DFT results

- Cs<sub>2</sub>SnPbCl<sub>6</sub> (space group P4/mmm): MACE-MPA-0 (machine-learned potential) mixing enthalpy with respect to Pm-3m CsPbCl<sub>3</sub> and Pm-3m CsSnCl<sub>3</sub> 2.143 meV atom⁻¹